Computed values

compound	symmetry	method	remark	result
(201)-oriented ClFGe surface	No. 62	r2SCAN+D4	-	E_surf 0.21 J/m2
(001)-oriented GdO6Ti2Tl surface	No. 26	r²SCAN	may be polar	E_surf 1.75 J/m2
Cd2Mg6S7Se	No. 156	r²SCAN	-	density 2.95 g/cm^3; E_hull (compound itself excluded from the hull) 28 meV/atom; atomization energy per atom 3.65 eV per atom
AuCa2In8	No. 123	r²SCAN	-	computed bandgap 0.00 eV